First-principles data

1. amorphous In-Ga-Zn oxide (In:Ga:Zn = 3:2:1), O atom (bonded to 3 In and 1 Zn; 3.06 Å from the defect) at an O vacancy holding two H (charge +2; as one H on metal and a hydroxyl; the missing O was bonded to 1 In, 1 Ga and 1 Zn; nearest metals Zn at 1.9 Å, Ga at 1.9 Å, In at 2.3 Å, Ga at 3.3 Å and In at 3.7 Å): r2SCAN (remark: not checked against measurements; a learned potential made the glass; without the cell's charged background, about 0.2 eV higher per unit of positive charge; with the core hole its sign may differ) O 1s XPS binding energy shift (initial-state approximation) referenced to the mean of all O sites in the defect-free film 0.55 eV, ΔE_B(O 1s, initial state) with respect to the same site in the defect-free cell 0.16 eV
2. α-cristobalite SiO2(101) surface with 4.9 single silanol groups per nm², band of the bend of OH bonded to Si (mixed with the Si-O stretch of OH bonded to Si; motion of the slab's own bonds; 5 modes per cell) at the reacting site after the step Zr-O-H* + HfCl4 → Zr-O-HfCl3* + HCl (earlier: ZrCl4 binds at O-H and loses Cl as HCl, then H2O replaces the grafted group's Cl with OH, releasing HCl (three times)), 1.6 nm² surface cell: r2SCAN+rVV10 (remark: the product may have lower forms) share of the assigned vibration in the band 53 %
3. reaction AlI* → Al* + I* on Al-terminated Al3Ta(110) precovered with 17.2 Al per nm², supercell area of 1.4 nm²: harmonic transition-state theory on optB88-vdW//rev-vdW-DF2 (remark: the same calculation in rev-vdW-DF2 missed its lab check on clean surfaces' barriers; the surface itself rearranges) log10 k_fwd (s⁻¹) at 200 °C 9.3, log10 k_fwd (s⁻¹) at 300 °C 9.9, log10 k_fwd (s⁻¹) at 400 °C 10.3, 300 °C reverse rate constant per site at unit coverages, log10(k/s⁻¹) 10.6, log10 of the reactive sticking coefficient at 300 °C 0.0
4. grain-boundary diffusion of N along the (20-21)[1-210] symmetric tilt boundary of hcp Ru: PBEsol (remark: the same calculation in r2SCAN missed its lab check) relative stability of substitutional N (energy above the lowest-energy N state there) 1.64 eV, relative energy of interstitial N, referenced to the most stable N state there 0.00 eV